Crystal & Case & Theory & Remark & Result \\
\hline
one H2 molecule on free-standing graphene with a Stone-Wales defect & in its physisorption well & r2SCAN+rVV10 & - & largest displacement of an atom of the sheet 0.02 Å; net spin moment 0.00 μB \\
one H2 molecule on free-standing monolayer 1H-MoS2 with O in place of one S of the upper face & in its physisorption well on the upper side & r2SCAN+rVV10 & - & largest displacement of an atom of the sheet 0.01 Å; net spin moment 0.00 μB \\
isolated H$_2$S molecule on a freestanding monolayer of hexagonal BN with a four-atom nanopore (one nitrogen atom and its three neighbors missing) whose 6 rim atoms are replaced by oxygen & in its physisorption well & r2SCAN+rVV10 & - & largest displacement of an atom of the sheet 0.13 Å; net spin moment 0.00 μB \\
one Kr atom on free-standing graphene with a ten-atom hole (two fused rings) whose 8 rim atoms each carry one H & at the transition state for passing through & r2SCAN+rVV10 & - & largest displacement of an atom of the sheet 1.21 Å; deformation energy of the sheet 0.28 eV; net spin moment 0.00 μB \\
one HF molecule on free-standing monolayer 1H-WS2 with two S vacancies, one in each face and as close as they can be & in its physisorption well & r2SCAN+rVV10 & the molecule can also react with the sheet & largest displacement of an atom of the sheet 0.01 Å; net spin moment 0.00 μB \\
one H2 molecule on free-standing pristine monolayer InSe & at the transition state for passing through & r2SCAN+rVV10 & - & largest displacement of an atom of the sheet 0.19 Å; deformation energy of the sheet 0.27 eV; net spin moment 0.00 μB \\
one Ar atom on free-standing graphene with a ten-atom hole (two fused rings) whose 8 rim atoms each carry one H & at the transition state for passing through & r2SCAN+rVV10 & - & largest displacement of an atom of the sheet 1.08 Å; deformation energy of the sheet 0.18 eV; net spin moment 0.00 μB \\